Simulation summary

According to r2SCAN, polar orthorhombic (Pca21) ZrO2 (clamped to the polar phase's (111) plane at -1% biaxial strain, in its own lowest orientation) (remark: not checked against measurements) has a calculated band gap of 4.4 eV. At the PBEsol level, wurtzite-structure ZnO ((0001) film, -1% epitaxial strain) (remark: the same calculation in HSE06 missed its lab check) shows a calculated band gap of 0.7 eV. According to HSE06 on r²SCAN+rVV10 geometries, polar orthorhombic (Pca21) ZrO<sub>2</sub> with Si on 6.25% of the cation sites (ε = +1% (biaxial), (111) film, Zr<sub>30</sub>Si<sub>2</sub>O<sub>64</sub> SQS supercell, uniform P reversal, oxygen moving across the cation planes via a Pbcm structure) (remark: the polar phase is strongly distorted) has a calculated band gap (at the transition state) of 5.4 eV. According to HSE06, charge-compensated La/Sc co-doped polar orthorhombic HfO<sub>2</sub> (Pca2_1) with La on 3.12% and Sc on 3.12% of cation sites and vacancies on 1.56% of O sites (fully relaxed, single Hf<sub>30</sub>LaScO<sub>63</sub> SQS) (remark: not checked against measurements) has a calculated band gap (counting any defect levels) of 5.1 eV. At the HSE06 on r²SCAN+rVV10 geometries level, non-polar orthorhombic (Pbcn) HfO2 with uncompensated vacancies on 3.12% of the O sites (clamping: polar-phase (001) plane at 0% biaxial strain, orientation: lowest in energy for this phase, cell: Hf<sub>32</sub>O<sub>62</sub>) (remark: not checked against measurements) shows a calculated band gap (counting any defect levels) of 2.0 eV. According to HSE06 on r²SCAN+rVV10 geometries, wurtzite Al0.75Sc0.25N with Ga on 33.3% of the cation sites (stress-free, one quasi-random Al20Ga16Sc12N48 cell, uniform polarization reversal through the layered hexagonal structure) has a calculated band gap (at the transition state) of 3.3 eV. According to HSE06 on r²SCAN+rVV10 geometries, the polar Pca2₁ phase of Hf<sub>0.5</sub>Zr<sub>0.5</sub>O<sub>2</sub> with 6.25 cat.% Sc and compensating vacancies on 1.56% of O sites (ε = 0% (biaxial), (001) film, Hf<sub>15</sub>Zr<sub>15</sub>Sc<sub>2</sub>O<sub>63</sub> SQS supercell, uniform P reversal, oxygen moving across the cation planes via a Pbcm structure) has a calculated band gap (at the transition state) of 4.9 eV. According to HSE06, Ti-substituted Hf<sub>0.5</sub>Zr<sub>0.5</sub>O<sub>2</sub> (monoclinic, P21/c) with a Ti cation fraction of 3.12% (fully relaxed, single Zr<sub>16</sub>Hf<sub>15</sub>TiO<sub>64</sub> SQS) (remark: not checked against measurements) has a calculated band gap (counting any defect levels) of 4.7 eV. At the DD-PBE0 on r²SCAN+rVV10 geometries level, rutile TiO2 with 2 Al for Ti and 1 O vacancy in 16 formula units (lowest arrangement found, (110) film clamped to the lattice of MoO2, space group C2) (remark: not checked against measurements; the rutile cell can't hold a distortion that may lower it; for one orientation of the dopants) shows a calculated band gap of 3.5 eV. According to r²SCAN+rVV10, tetragonal (P42/nmc) HfO2 with Fe on 18.8% of the cation sites and compensating vacancies on 4.69% of the O sites (stress-free, one quasi-random Hf26Fe6O61 cell) (remark: not checked against measurements; the tetragonal cell is distorted, and is tetragonal only on average) has a calculated band gap (counting any defect levels) of 1.6 eV. At the HSE06 on r²SCAN+rVV10 geometries level, an anatase TiO<sub>2</sub> supercell of 12 formula units with 4 Mg and 8 Ta substituting for Ti (most stable configuration found, cell and ions fully relaxed, P-1 symmetry) (remark: not checked against measurements) shows a calculated band gap of 4.9 eV. According to r2SCAN, polar orthorhombic (Pca21) Hf0.5Zr0.5O2 with Ta on 3.12% of the cation sites and N on 1.56% of the anion sites (stress-free, one quasi-random Zr16Hf15TaO63N cell) (remark: not checked against measurements) has a calculated band gap (counting any defect levels) of 4.0 eV. According to LDA, rutile-structured TiO<sub>2</sub> with 1 calcium substituted for titanium and 2 interstitially incorporated hydrogen per 8 formula units (most stable configuration found, cell and ions fully relaxed, Cm symmetry) (remark: not checked against measurements) has a calculated band gap of 2.3 eV. According to r²SCAN+rVV10, monoclinic (P21/c) HfO<sub>2</sub> where La and Sc occupy 6.25% and 6.25% of the cation sites and compensating vacancies occupy 3.12% of the O sites (fully relaxed, single Hf<sub>28</sub>La<sub>2</sub>Sc<sub>2</sub>O<sub>62</sub> SQS) (remark: not checked against measurements) has a calculated band gap (counting any defect levels) of 4.5 eV. At the HSE06 on r²SCAN+rVV10 geometries level, the polar Pca2₁ phase of ZrO<sub>2</sub> with 6.25 cat.% Sc and compensating vacancies on 1.56% of O sites ((001) layer under equibiaxial strain of -1%, one Zr<sub>30</sub>Sc<sub>2</sub>O<sub>63</sub> special quasi-random cell, domain-wall-free polarization reversal through the tetragonal phase) shows a calculated band gap (at the transition state) of 5.4 eV. At the r2SCAN level, sphalerite-structure GaN:Gd (25 at.% of cations) (fully relaxed, single Ga<sub>36</sub>Gd<sub>12</sub>N<sub>48</sub> SQS) (remark: the same calculation in HSE06 missed its lab check; 4f levels left out) shows a calculated band gap (counting any defect levels) of 2.0 eV.